First-principles data

VWCoIr (space group Pmmm) | DFT-r2SCAN | ħω_p (intraband, unscreened) 5.84 eV | lowest principal unscreened plasma frequency 4.09 eV | fraction of incident sunlight absorbed by an opaque specimen 35 % | daylight transmission at 10 nm thickness 11 % | energy width ΔE of the hyperbolic window 0.00 eV | average interband ε₂ between 800 and 2500 nm 37
CrFe4Li3O8 (space group #12) | r2SCAN+U | CBM effective mass 2.40 m_0